First-principles data

Compound; System; Functional; Remark; Initial-state O 1s binding-energy shift (relative to its element's mean in the defect-free film) [eV]; Initial-state O 1s binding-energy shift (relative to the same atom without the defect) [eV]
low-density amorphous InGaZnO₄ (4.75 g/cm³); "O atom (bonded to 2 In and 1 Zn; 2.64 Å from the defect) at interstitial H (charge -1; as H on metal; nearest metals In at 1.9 Å, In at 2.1 Å, In at 2.8 Å, In at 2.8 Å and Zn at 2.9 Å)"; DFT (r2SCAN); "not checked against measurements; a learned potential made the glass; the structure isn't a minimum in HSE06; usually not the lowest form at this charge; without the cell's charged background, about 0.2 eV higher per unit of positive charge; with the core hole its sign may differ"; -0.48; -0.50